cubic Sc2O3 [No. 206], Au hopping between interstitial positions, path: the lowest for long-range travel, charge +1 | r2SCAN (remark: a rival form or path lies close; it may have changed its form; not checked against measurements) | lowest migration barrier over all orientations under +2% biaxial strain in the (001) plane 1.080 eV